First-principles data

## GdCd4O10B3 (Cm)
r2SCAN results
average atomic basin volume of gadolinium from Bader analysis: 14.7 Å^3
average atomic basin volume of cadmium from Bader analysis: 14.3 Å^3
average atomic basin volume of boron from Bader analysis: 1.6 Å^3
average atomic basin volume of oxygen from Bader analysis: 14.0 Å^3

## Ca11Pd4In9 (Cmmm)
r2SCAN results
average atomic basin volume of calcium from Bader analysis: 15.0 Å^3
average atomic basin volume of palladium from Bader analysis: 28.8 Å^3
average atomic basin volume of indium from Bader analysis: 37.6 Å^3

## Ti2PtN (Cmcm)
r2SCAN results
average atomic basin volume of titanium from Bader analysis: 9.1 Å^3
average atomic basin volume of platinum from Bader analysis: 21.1 Å^3
average atomic basin volume of nitrogen from Bader analysis: 11.1 Å^3

## Ce2LiKSe4 (Cmcm)
r2SCAN+rVV10 results
average atomic basin volume of potassium from Bader analysis: 22.4 Å^3
average atomic basin volume of lithium from Bader analysis: 3.6 Å^3
average atomic basin volume of cerium from Bader analysis: 21.4 Å^3
average atomic basin volume of selenium from Bader analysis: 40.0 Å^3

## Os3Re (P6_3/mmc)
r2SCAN results
average atomic basin volume of rhenium from Bader analysis: 13.2 Å^3
average atomic basin volume of osmium from Bader analysis: 14.5 Å^3

## CoCmO3 (R-3c)
r2SCAN+U results
average atomic basin volume of cobalt from Bader analysis: 7.0 Å^3
Bader basin volume averaged over Cm sites: 15.7 Å^3
average atomic basin volume of oxygen from Bader analysis: 10.4 Å^3

## Cu2Fe (I4/mmm)
r2SCAN results
average atomic basin volume of iron from Bader analysis: 11.4 Å^3
average atomic basin volume of copper from Bader analysis: 11.8 Å^3

## Ni4TiSc3 (P4/mmm)
r2SCAN results
average atomic basin volume of scandium from Bader analysis: 10.9 Å^3
average atomic basin volume of titanium from Bader analysis: 10.1 Å^3
average atomic basin volume of nickel from Bader analysis: 19.4 Å^3